DFT results

Li$_{3}$Pd$_{2}$Be$_{13}$ [P$\bar{6}$m2, hexagonal] was studied in r2SCAN meta-GGA, where its total magnetic moment per atom equals 0.00 μB/atom. Within HSE06 hybrid DFT, Ba6Sr3CaGe4N12 [P1] is found to have a total magnetic moment per atom of 0.00 μB/atom. Within r²SCAN+rVV10, AgGa$_{3}$ [Pmm2, orthorhombic] is found to have a total magnetic moment per atom of 0.00 μB/atom. Within r2SCAN meta-GGA, HfTi$_{2}$O$_{6}$ [P4$_{2}$/mnm, tetragonal] is found to have a total magnetic moment per atom of 0.00 μB/atom. TiBO$_{3}$ [C2/c, monoclinic] was studied in r²SCAN+U (remark: the magnetic order is undecided), where its total magnetic moment per atom equals 0.20 μB/atom. Within r²SCAN+U, NiGaO3 [P-1] is found to have a total magnetic moment per atom of 0.00 μB/atom. NASICON NaZr$_{2}$(PO$_{4}$)$_{3}$ was studied in r²SCAN+rVV10, where its total magnetic moment per atom equals 0.00 μB/atom. Pm$_{3}$Pd$_{20}$P$_{7}$ [Fm$\bar{3}$m, cubic] was studied in r2SCAN meta-GGA (remark: 4f moments left out), where its total magnetic moment per atom equals 0.00 μB/atom. Within r2SCAN meta-GGA, Zn4Sn3O10 [P-1] is found to have a total magnetic moment per atom of 0.00 μB/atom. Sc$_{3}$GaZr$_{3}$O$_{12}$ [R3, rhombohedral] was studied in r2SCAN meta-GGA, where its total magnetic moment per atom equals 0.00 μB/atom. monoclinic Y$_{2}$MoO$_{6}$ was studied in r2SCAN meta-GGA, where its total magnetic moment per atom equals 0.00 μB/atom. Within r²SCAN+rVV10, CdSi$_{5}$As$_{2}$ [P$\bar{4}$m2, tetragonal] is found to have a total magnetic moment per atom of 0.00 μB/atom. tetragonal Rb3TbF6 [I4/mmm, #139] was studied in r2SCAN meta-GGA (remark: 4f moments left out), where its total magnetic moment per atom equals 0.00 μB/atom. La$_{2}$HPO$_{2}$ [Cmcm, orthorhombic] was studied in r²SCAN+D4, where its total magnetic moment per atom equals 0.00 μB/atom. Within r²SCAN+U, Li$_{4}$MoO$_{5}$ [Cc, monoclinic] is found to have a total magnetic moment per atom of 0.00 μB/atom. Ba$_{3}$Sc$_{2}$IrO$_{9}$ [P$\bar{3}$m1, trigonal] was studied in HSE06 hybrid DFT, where its total magnetic moment per atom equals 0.00 μB/atom. Within r²SCAN+rVV10, Ba$_{2}$HfS$_{4}$ [I4/mmm, tetragonal] is found to have a total magnetic moment per atom of 0.00 μB/atom. KAu [Fm$\bar{3}$m, cubic] was studied in r²SCAN+rVV10, where its total magnetic moment per atom equals 0.00 μB/atom. SmY$_{3}$O$_{6}$ [Ia$\bar{3}$, cubic] was studied in r2SCAN meta-GGA (remark: 4f moments left out), where its total magnetic moment per atom equals 0.00 μB/atom. ordered WSe$_{0.5}$S$_{1.5}$ [P$\bar{6}$m2, hexagonal] was studied in r²SCAN+D4, where its total magnetic moment per atom equals 0.00 μB/atom. Within r²SCAN+rVV10, PtHgZn [Pmmm, orthorhombic] is found to have a total magnetic moment per atom of 0.00 μB/atom. Li$_{3}$BiTe [P4/nmm, tetragonal] was studied in r²SCAN+rVV10, where its total magnetic moment per atom equals 0.00 μB/atom. Sc$_{2}$Mg$_{3}$Ni$_{2}$Cu$_{3}$Sb$_{5}$ [Imm2, orthorhombic] was studied in r2SCAN meta-GGA, where its total magnetic moment per atom equals 0.00 μB/atom. Within DFT (PBEsol), GeTe$_{2}$ [P$\bar{3}$m1, trigonal] is found to have a total magnetic moment per atom of 0.00 μB/atom.